Calculated properties

| crystal | space group | theory | result |
|---|---|---|---|
| Cu2I4BrCl | Pm | r2SCAN | average distance from Br to its 2 nearest neighbors 2.471 Å; average distance from Cl to its 2 nearest neighbors 2.372 Å |
| RbCdBiBr2Cl4 | C2 | HSE06 | average distance from Br to its 2 nearest neighbors 2.828 Å; average distance from Cl to its 2 nearest neighbors 2.693 Å |
| Mn4BrClI10 | Imm2 | r²SCAN+rVV10 | average distance from Br to its 2 nearest neighbors 2.558 Å |
| IrBr3 | C2/m | r²SCAN+rVV10 | average distance from Br to its 2 nearest neighbors 2.491 Å |
| KHfBr2Cl | Cmcm | r2SCAN | average distance from Br to its 2 nearest neighbors 2.782 Å |